First-principles data

compound; case; functional; remark; energy change from the stoichiometric interface (relative to H2 at 0 K, uncorrected) [eV per H added]
a shorted capacitor of wurtzite Al0.67Sc0.33N (0001) between Al(111) electrodes; 8 cation planes thick, ordered alloy with zigzag chains of the rarer cation, fcc Al strained to fit the film, abrupt single-domain model, with 1/3 H added for each outermost cation at its top interface, polarized toward the top interface; PBEsol with a finer k-mesh on r2SCAN+rVV10 geometries; "not checked against measurements; an electrode reconstructed; an electrode reconstructed in the reference capacitor; includes any change in the interface's reconstruction"; 0.05
shorted metal-ferroelectric-metal structure of Pca2_1 Hf0.5Zr0.5O2(111) with Ru(0001) as top and bottom electrodes; 6 cation planes thick, ordered alloy, hcp Ru strained to fit the film, abrupt single-domain model, polarization counted from cubic fluorite, with 1/2 H added for each outermost cation at its top interface, polarized away from the top interface; RPBE on r2SCAN+rVV10 geometries; "not checked against measurements; includes any change in the interface's reconstruction"; -0.08